Within ωB97X-D3(BJ), the gas-phase ligand exchange Hf(N(CH3)2)3Cp + Al(CH3)3 → Hf(N(CH3)2)2(CH3)Cp + Al(N(CH3)2)(CH3)2 is found to have a bond length r(Hf–N) (reactant 1, reacting bond) of 2.05 angstrom, a Mayer bond order (MBO) of the reactive Hf–N bond in the first reactant of 1.04, a Hirshfeld stockholder charge of the first reactant's hafnium atom of 0.63 e, an internuclear distance of the reacting Al–C bond in the second reactant of 1.96 angstrom, an Al–C Mayer bond order in the second reactant (reacting bond) of 1.05 and a Hirshfeld charge on Al in the second reactant of 0.59 e.